Simulation summary

Compound; Theory; Remark; Result
silicon lanthanum aluminum oxide glass (Si0.45La0.36Al0.19O1.725); a learned potential; -; "specific mass 4.016 g cm⁻³; number of atoms per unit volume 69.12 atoms/nm³; average cation coordination number 5.191"
non-crystalline Co-Fe-B-Zr (23 at.% Fe, 6 at.% B and 6 at.% Zr, balance Co); DFT-r2SCAN; a learned potential made the glass; "gravimetric density 8.235 g cm⁻³; CN_avg 12.4; mean bond distance 2.545 Å; formation energy per atom 0.0185 eV per atom"
zinc silicon tungsten oxide glass (Zn0.53Si0.3W0.17O1.64); r2SCAN+rVV10; a learned potential made the glass; "gravimetric density 4.705 g cm⁻³; elastic modulus 64.9 GPa; average cation coordination number 4.28; mean bond distance 1.850 Å; formation energy per atom -2.22 eV per atom"
Te-Ge-S glass (25 at.% Ge and 20 at.% S, balance Te); r2SCAN+rVV10; a learned potential made the glass; "gravimetric density 4.791 g cm⁻³; elastic modulus 19.0 GPa; CN_avg 2.57; mean bond distance 2.553 Å; formation energy per atom -0.0368 eV per atom"